Calculated properties

## OsRu3Te4Se4 (C2/m, monoclinic), uniaxial strain ∥ [100]: +0.75%
DFT (PBEsol) results
energy relative to the unstrained cell: 0.446 meV/atom
uniaxial stress, positive in tension: 0.976 GPa

## Pb3SnSeTe2S (Pmm2), +1.6% biaxial strain in the (001) plane, other dimensions held
r2SCAN meta-GGA results
energy relative to the unstrained cell: 4.764 meV/atom
mean in-plane stress, positive in tension: 1.536 GPa

## Y2ScAlO6 (R-3), +1.6% uniaxial strain along [0001]
SevenNet-l3i5 (machine-learned potential) results
energy relative to the unstrained cell: 1.937 meV/atom
uniaxial stress, positive in tension: 3.296 GPa

## TiZrThO6 (Cm, monoclinic), uniaxial strain ∥ [100]: -1.6%
MACE-MPA-0 (machine-learned potential) results
energy relative to the unstrained cell: 1.620 meV/atom
uniaxial stress, positive in tension: -2.217 GPa

## SnGe4SiN8 (Pm), +5.4% shear strain between [100] and [010]
r2SCAN meta-GGA results
energy relative to the unstrained cell: 6.180 meV/atom
shear stress: 2.841 GPa

## SiO2 (P6322), -2.4% uniaxial strain along [11-20]
Vashishta (force field) results
remark: doubtful: the cells may differ in a second way, such as a distortion that only some of them made, so their differences needn't come from the stated change
energy relative to the unstrained cell: 0.223 meV/atom
uniaxial stress, positive in tension: -1.084 GPa

## AlB2-type manganese diboride (P6/mmm, hexagonal), under +2.25% shear between [1-100] and [0001]
MACE-MPA-0 (machine-learned potential) results
energy relative to the unstrained cell: 2.165 meV/atom
shear stress: 4.312 GPa

## Cs2U2O7 (C2/m), +2.25% biaxial strain in the (001) plane, other dimensions held
DFT-LDA results
energy relative to the unstrained cell: 13.50 meV/atom
mean in-plane stress, positive in tension: 4.854 GPa

## SiCl3 (R-3, rhombohedral), -2.4% biaxial strain in (0001), no Poisson relaxation
r2SCAN+D3(BJ) results
energy relative to the unstrained cell: 3.641 meV/atom
mean in-plane stress, positive in tension: -0.702 GPa

## Nb2SrBa3O9 (P-3m1, trigonal), under +2.25% shear between [0001] and [11-20]
r2SCAN meta-GGA results
energy relative to the unstrained cell: 1.514 meV/atom
shear stress: 1.354 GPa

## C6H4Br2O2S (Pc), +2% biaxial strain in the (001) plane
PET-MAD-S 1.6+D3(BJ) (machine-learned potential) results
energy relative to the unstrained cell: 0.598 meV/atom
mean in-plane stress, positive in tension: 0.322 GPa

## anatase titania (I41/amd, tetragonal), biaxially strained by -1% in the (001) plane
Buckingham (force field) results
energy relative to the unstrained cell: 3.083 meV/atom
mean in-plane stress, positive in tension: -4.402 GPa

## NiLa4O8 (Cmmm, orthorhombic), uniaxial strain ∥ [001]: -0.5%
DFT (PBEsol) results
energy relative to the unstrained cell: 0.174 meV/atom
uniaxial stress, positive in tension: -0.749 GPa

## Ge2N2O (Imm2, orthorhombic), biaxially strained by +2% in the (100) plane
MACE-MPA-0 (machine-learned potential) results
energy relative to the unstrained cell: 5.552 meV/atom
mean in-plane stress, positive in tension: 3.003 GPa

## Ga4In2Te5Se (Cm, monoclinic), biaxially strained by -1.5% in the (010) plane
rev-vdW-DF2 results
energy relative to the unstrained cell: 2.338 meV/atom
mean in-plane stress, positive in tension: -0.762 GPa

## Y4Ir3Au (P4/mmm), +3% uniaxial strain along [100], other dimensions held
DFT (PBEsol) results
energy relative to the unstrained cell: 7.898 meV/atom
uniaxial stress, positive in tension: 4.042 GPa

## C54 titanium digermanide (Fddd, orthorhombic), uniaxial strain ∥ [100]: +3%
SevenNet-0 (machine-learned potential) results
energy relative to the unstrained cell: 3.323 meV/atom
uniaxial stress, positive in tension: 2.294 GPa

## β-molybdenum disilicide (P6222, hexagonal), uniaxial strain ∥ [0001]: -3%
DFT (PBEsol) results
energy relative to the unstrained cell: 15.24 meV/atom
uniaxial stress, positive in tension: -12.57 GPa

## CdKRbO2 (I4mm, tetragonal), +3% biaxial strain in (001), no Poisson relaxation
revTPSS results
energy relative to the unstrained cell: 5.173 meV/atom
mean in-plane stress, positive in tension: 1.226 GPa

## Co4Pt3Mn2 (C2/m), -2.4% biaxial strain in the (001) plane
PET-OMat-S (machine-learned potential) results
energy relative to the unstrained cell: 7.094 meV/atom
mean in-plane stress, positive in tension: -3.994 GPa

## L12 Pd3Ti, uniaxial strain ∥ [111]: -1.2%
MACE-MPA-0 (machine-learned potential) results
energy relative to the unstrained cell: 1.980 meV/atom
uniaxial stress, positive in tension: -3.518 GPa

## K2AuCuSe2 (C2/m), +1.5% biaxial strain in the (010) plane, other dimensions held
DFT (PBEsol) results
energy relative to the unstrained cell: 2.311 meV/atom
mean in-plane stress, positive in tension: 0.848 GPa

## Cu2AgAlNi12 (P-1, triclinic), biaxially strained by +3% in the (010) plane
MACE-MPA-0 (machine-learned potential) results
energy relative to the unstrained cell: 12.23 meV/atom
mean in-plane stress, positive in tension: 5.338 GPa

## Y2SeO6 (I-42m, tetragonal), biaxially strained by -3% in the (110) plane
PET-MAD-S 1.6 (machine-learned potential) results
energy relative to the unstrained cell: 20.47 meV/atom
mean in-plane stress, positive in tension: -8.365 GPa

## Hf2GaRbO6 (P4/mmm, tetragonal), biaxially strained by +3% in the (110) plane
MACE-MPA-0+D3(BJ) (machine-learned potential) results
energy relative to the unstrained cell: 22.25 meV/atom
mean in-plane stress, positive in tension: 7.646 GPa

## L21 AlCo2Ti, uniaxial strain ∥ [001]: +1%
SevenNet-0 (machine-learned potential) results
energy relative to the unstrained cell: 0.234 meV/atom
uniaxial stress, positive in tension: 0.606 GPa

## ZrSiO4 (I41/amd), -1% biaxial strain in the (110) plane
rigid-ion Morse (force field) results
energy relative to the unstrained cell: 2.482 meV/atom
mean in-plane stress, positive in tension: -3.688 GPa

## FeCrSr4O6 (C2/m, monoclinic), uniaxial strain ∥ [001]: +0.8%
MACE-MPA-0 (machine-learned potential) results
energy relative to the unstrained cell: 0.186 meV/atom
uniaxial stress, positive in tension: 0.570 GPa

## AlCuNiMo (P4mm, tetragonal), +2% biaxial strain in (100), no Poisson relaxation
PET-OMat-S (machine-learned potential) results
energy relative to the unstrained cell: 11.37 meV/atom
mean in-plane stress, positive in tension: 6.688 GPa

## ordered Zr0.5Ti0.5O2 (Pmmm, orthorhombic), uniaxial strain ∥ [010]: -2.4%
SevenNet-l3i5 (machine-learned potential) results
energy relative to the unstrained cell: 8.093 meV/atom
uniaxial stress, positive in tension: -9.027 GPa

## alpha-zinc phosphide, -3% biaxial strain in (001), no Poisson relaxation
PET-OMAD-S+D3(BJ) (machine-learned potential) results
energy relative to the unstrained cell: 18.81 meV/atom
mean in-plane stress, positive in tension: -6.130 GPa

## ordered Hg0.375Zn0.625S0.625Se0.375 (P3m1, trigonal), biaxially strained by +0.5% in the (0001) plane
r2SCAN meta-GGA results
energy relative to the unstrained cell: 0.347 meV/atom
mean in-plane stress, positive in tension: 0.543 GPa